Computed values

According to BEEF-vdW, Ag2BaGeSSe3 (P1) has a computed smallest direct gap of 0.720 eV.